{"compound": "PtAu4", "space_group": "I4/m", "method": "OFR2", "mean density of states in a window of roughly ±0.4 eV centred on EF [states/eV per atom]": 0.354}
{"compound": "TaNbI6Br2", "space_group": "C2", "method": "r2SCAN+rVV10", "alloy formation enthalpy from the C2/m parent compounds TaI3Br and NbI3Br [meV per atom]": -2.135}
{"compound": "ScPd5Si", "space_group": "P4/mmm", "system": "Pb substituting for Si, 1 in 4", "method": "r2SCAN", "substitution energy [eV]": 2.6}
{"compound": "Ba4As", "space_group": "Pm-3m", "method": "PBEsol", "Hill-averaged Poisson ratio": 0.272}
{"compound": "ScAlV2O8", "space_group": "I-4m2", "method": "LDA+U", "remark": "doubtful: it includes the strain energy of another functional's geometry", "alloy formation enthalpy from the I41/amd parent compounds ScVO4 and AlVO4 [meV per atom]": 40.07}
{"compound": "BaMg2Te2S", "space_group": "Imm2", "method": "HSE06", "alloy formation enthalpy from the Immm parent compounds BaMg2S3 and BaMg2Te3 [meV per atom]": 37.96}
{"compound": "As2O3", "space_group": "C2", "system": "Pb substituting for As, 1 in 12", "measured": "undoped As2O3 (phase not stated): band gap 4.0 eV", "method": "r2SCAN+D3(BJ)", "computed largest eigenvalue gap in the neighborhood of the Fermi level [eV]": 3.590, "computed gap between the highest occupied and lowest unoccupied levels [eV]": 0.000}
{"compound": "Hf2Ni12Si7", "space_group": "P-3", "system": "Ge at the Si position (GeSi) (6-fold site), substituted fraction x = 1/14", "method": "HSE06", "remark": "doubtful: it includes the strain energy of another functional's geometry", "substitution energy [eV]": 0.4}
{"compound": "Zr3CoPtNiAl3", "space_group": "P3", "method": "HSE06", "mean density of states in a window of roughly ±0.4 eV centred on EF [states/eV per atom]": 0.300}
{"compound": "Na2Ti3O7-type Li2Ti3O7", "method": "DD-r2SCANH", "computed largest eigenvalue gap in the neighborhood of the Fermi level [eV]": 5.582, "computed gap between the highest occupied and lowest unoccupied levels [eV]": 5.582}
{"compound": "Fe3CoPt4", "space_group": "P4/mmm", "method": "EAM (force field)", "B0 [GPa]": 218}
{"compound": "L12 CrPd3", "method": "PBEsol", "mean density of states in a window of roughly ±0.4 eV centred on EF [states/eV per atom]": 1.145, "maximum local spin moment [μ_B]": 3.025}
{"compound": "HfZrAsP", "space_group": "P-6m2", "method": "PBEsol", "mean density of states in a window of roughly ±0.2 eV centred on EF [states/eV per atom]": 0.244, "VRH shear modulus G [GPa]": 84.30, "Young's modulus E in the Hill approximation [GPa]": 211.3, "C11 [GPa]": 214.3, "C12 [GPa]": 95.84, "C13 [GPa]": 105.3}
{"compound": "Heusler FeCo2Ge", "method": "PBEsol+DMFT", "largest long-lived d-shell local moment in the paramagnetic state [μ_B]": 2.574, "largest instantaneous d-electron local moment [μ_B]": 2.761}
{"compound": "Ga2In6Sb5PAs2", "space_group": "Cm", "method": "PBEsol", "atomic volume [Å^3/atom]": 30}
{"compound": "SiO2", "space_group": "P212121", "system": "Mg at the Si position (MgSi) (site 2 of 2), substituted fraction x = 1/16", "method": "PET-OMat-S (machine-learned potential)", "substitution energy [eV]": 6.2}
{"compound": "Co2Ge3O8", "space_group": "C2/m", "method": "HISS", "computed band-gap energy [eV]": 4.9}
{"compound": "Ru5Ni3", "space_group": "P-6m2", "system": "Ag at the Ru position (AgRu) (site 2 of 3), 20% Ag doping", "method": "PBEsol+DMFT", "largest long-lived d-shell local moment in the paramagnetic state [μ_B]": 0.289, "largest instantaneous d-electron local moment [μ_B]": 1.588}
{"compound": "hexagonal delafossite ScCuO2", "system": "Ir at the Sc position (IrSc), substituted fraction x = 1/8", "method": "PBEsol", "substitution energy [eV]": 8.1}
{"compound": "TiTa", "space_group": "P4/nmm", "method": "SG4", "formation energy per atom [eV/atom]": 0.1}
{"compound": "CsRbPtC2(11-20)", "space_group": "P3m1", "system": "11.0 Å slab", "method": "PBEsol", "E_vac − E_VBM [eV]": 2.1}
{"compound": "La5PSe4", "space_group": "I4/mmm", "system": "neutral La vacancy (VLa) (next to 1 P and 5 Se), 30-atom supercell, elemental reference states", "method": "HSE06", "remark": "doubtful: it includes the strain energy of another functional's geometry", "formation energy E_f [eV]": 2.7}
{"compound": "SrNi2Si2N", "space_group": "I4/mmm", "system": "neutral Ni vacancy, 30-atom cell", "method": "r2SCAN", "average nearest-neighbor outward relaxation at the defect site [Å]": -0.060, "maximum atomic displacement in the host lattice [Å]": 0.077}
{"compound": "BaIr", "space_group": "R-3m", "method": "PBEsol", "remark": "doubtful", "mean density of states in a window of roughly ±0.2 eV centred on EF [states/eV per atom]": 1.190}
{"compound": "CdNiF4(100)", "space_group": "Cmmm", "system": "10.4 Å slab", "method": "r2SCAN", "maximum local spin moment [μ_B]": 1.758}
{"compound": "Ta2Mo5(0001)", "space_group": "R-3m", "system": "6.4 Å slab", "method": "EAM (force field)", "surface energy σ [J m⁻²]": 2.6}
{"compound": "LiAg2Cl3", "space_group": "I4/mmm", "method": "r2SCAN", "VRH shear modulus G [GPa]": 6.82, "Young's modulus E in the Hill approximation [GPa]": 19.47, "Hill-averaged Poisson ratio": 0.427, "polycrystalline longitudinal sound velocity [km/s]": 3.460, "transverse sound velocity vt of the polycrystalline aggregate [km/s]": 1.234, "ΘD (elastic) [K]": 152.9}
{"compound": "HfZr2NbN4(11-20)", "space_group": "R3m", "system": "4.8 Å slab", "method": "HSE06", "remark": "doubtful: it includes the strain energy of another functional's geometry", "surface energy σ [J m⁻²]": 2.8}
{"compound": "FrCoF3", "space_group": "P63/mmc", "system": "neutral Fr vacancy (VFr), 30-atom supercell", "method": "PBEsol", "mean density of states in a window of roughly ±0.4 eV centred on EF [states/eV per atom]": 0.568, "electron spin polarization in an energy window around EF [%]": -99.97, "net spin magnetization integrated over the cell [μ_B]": 19, "maximum local spin moment [μ_B]": 2.670}
{"compound": "Li3ClI2", "space_group": "Imm2", "system": "neutral Cl vacancy (VCl), 30-atom supercell", "method": "HSE06", "computed largest eigenvalue gap in the neighborhood of the Fermi level [eV]": 2.862, "computed gap between the highest occupied and lowest unoccupied levels [eV]": 1.237, "net spin magnetization integrated over the cell [μ_B]": 1, "maximum local spin moment [μ_B]": 0.070}
{"compound": "Hg3STe2(010)", "space_group": "Imm2", "system": "20.1 Å slab", "method": "PBEsol", "surface energy σ [J m⁻²]": 0.2}
{"compound": "BaH4O2Br2", "space_group": "C2/c", "system": "(001) surface, 15.2 Å film", "method": "HSE12s", "E_vac − E_VBM [eV]": 7.3}